First-principles data

Calculations on InAl$_{3}$P$_{2}$As$_{2}$ (P$\bar{4}$m2) (+2% strain along the [110] axis, no transverse cell relaxation) with HSE06 yield a calculated smallest direct gap of 2.022 eV.

Calculations on Cd3ZnS4 (R3m) with PET-MAD-S 1.6+D3(BJ) (machine-learned potential) yield a volume of 23.5 Å³ per atom.

Calculations on infinite-layer SrCuO$_{2}$ (strained +4.5% in shear between [110] and [001]) with PBEsol+DMFT yield a largest lasting moment of a d shell in the paramagnet of 0.161 μB, a largest instantaneous moment of a d shell of 0.748 μB and a mass enhancement of the quasiparticles of 1.575.

With HSE06+BSE, we obtain for SrCa$_{2}$Cd$_{3}$O$_{6}$ (C2/m) a refractive index at 589 nm with excitons of 2.256.

Calculations on InAlSe$_{2}$ (C2/c) with PBEsol (remark: without LO-TO splitting) yield a highest zone-center phonon of 405 cm⁻¹.

With PBEsol, we obtain for Mo4MgGeC2 (P-6m2) a volume of 13.6 Å³ per atom.

With PBEsol, we obtain for Sc$_{2}$ZnO$_{4}$ (R3m) a volume of 12.1 Å³ per atom.

With r²SCAN, we obtain for Pt$_{2}$IBr$_{3}$ (P1) (-1% (001) biaxial strain) a lattice constant a of 6.286 Å, a lattice constant b of 6.673 Å, a lattice constant c of 8.880 Å, a density of 6.907 g/cm³, a mean distance to the nearest neighbour of 2.471 Å and a shortest distance from I to its first shell of neighbours of 2.567 Å.

With PBEsol, we obtain for Ag$_{2}$SnSSe$_{2}$ (Cmc2$_{1}$) a bulk modulus of 52 GPa.

Calculations on Hf3ZrSb2 (C2/m) with MACE-MPA-0 (machine-learned potential) yield a volume of 22.2 Å³ per atom.

With LDA, we obtain for TaCu (P4/nmm) a formation energy of 0.16 eV per atom.

With PBEsol, we obtain for Be$_{5}$Se$_{2}$Te$_{3}$ (I$\bar{4}$m2) a static dielectric constant of 8.5.

With PET-MAD-S 1.6 (machine-learned potential), we obtain for TaNi$_{2}$Al (Fm$\bar{3}$m) (-0.5% (001) biaxial strain) (remark: without LO-TO splitting) a highest zone-center phonon of 295 cm⁻¹.

With HSE06, we obtain for CaPtCu$_{2}$ (R3m) a formation energy of -0.39 eV per atom.

With MACE-MPA-0+D3(BJ) (machine-learned potential), we obtain for LiMgTlO3 (Imm2) a lowest optical phonon at the zone centre (negative if imaginary) of 113.7 cm⁻¹.

Calculations on MgZnO$_{2}$ (R3m) (+2.4% (10$\bar{1}$0) biaxial strain) with evGW0@r2SCAN yield a calculated band gap of 3.83 eV. Measurements on Mg0.5Zn0.5O (alloy) find a band gap of 4.5 eV (film, metastable solid solution).